diffusion of the Ge interstitial or interstitialcy along the Σ7 (321)[-111] symmetric tilt grain boundary in diamond-cubic Si, charge 0 | DD-PBE0 (remark: not checked against measurements) | E$_{seg}$ vs. the same defect in bulk Si (negative = bound): -2.47 eV